Simulation summary

Gd3 N1 Se3(1 0 0) slab [Pnma, #62] by r2SCAN+rVV10 -> IP 5.19 eV
Bi1 K1 Te2(10-14) slab [R-3m, #166] by r2SCAN+rVV10 -> IP 4.85 eV
SbAs (antimony arsenide) [P2_13, #198], (1 0 0) face by r2SCAN+rVV10 -> IP 4.52 eV
Br1 H2 Sc1(0001) slab [R-3m, #166] by r2SCAN -> IP 4.38 eV
Ba1 Bi1 O6 Te1 Tl1(0 0 1) slab [P4/nmm, #129] by r2SCAN+rVV10 -> IP 5.79 eV
ordered Mg0.2Zn0.8Te(1 2 0) slab [I-4, #82] by r2SCAN+rVV10 -> IP 5.53 eV
Al2 O7 Si2(1 0 1) slab [Pnma, #62] by r2SCAN -> IP 8.04 eV
trigonal hafnium molybdate(0001) slab [P-31c, #163] by r2SCAN+U -> IP 9.08 eV
chair graphane (CH), (0001) face by r2SCAN+rVV10 -> IP 4.84 eV
CaGeOSe2 [P212121], (001) surface by r2SCAN+rVV10 -> IP 5.69 eV
Ca2 Cl4 I1 Li1(0 0 1) slab [P-1, #2] by r2SCAN+rVV10 -> IP 7.47 eV
Mo3 O12 V2(0 0 1) slab [P2_1/c, #14] by r2SCAN+rVV10 -> IP 5.93 eV
NaNO3 (sodium nitrate) [P4_332, #212], (1 1 0) face by r2SCAN+rVV10 -> IP 6.27 eV
Au2 Ba1 Se4 Sn1(0 1 0) slab [Pban, #50] by r2SCAN -> IP 5.70 eV
Rb2Zn13Se14 [P-4m2], (001) surface by r2SCAN+rVV10 -> IP 1.12 eV
Ba2 P2 Sb1 Ta1(0 0 1) slab [Pnma, #62] by r2SCAN+rVV10 -> IP 2.30 eV
MgZrO3 (magnesium zirconate) [R-3, #148], (0001) face by r2SCAN -> IP 6.12 eV
Au3 Mg2 O6 Ta1(0 1 0) slab [C2/m, #12] by r2SCAN -> IP 4.23 eV
B4 N4 O2 Ti1(0 0 1) slab [P-1, #2] by r2SCAN -> IP 6.06 eV
Ho2Ge2O7 [C2/m], (110) surface by r2SCAN (remark: 4f levels left out) -> IP 6.88 eV
Ca3SiO [Pm-3m], (110) surface by r2SCAN+rVV10 -> IP 1.87 eV
O4 W1 Y1(0 1 0) slab [Cmmm, #65] by r2SCAN+U -> IP 5.29 eV
Ge1 S4 Sb2(0001) slab [R-3m, #166] by r2SCAN+rVV10 -> IP 5.74 eV
NaBiS2 (sodium bismuth sulfide) [Fdd2, #43], (0 1 0) face by r2SCAN -> IP 5.27 eV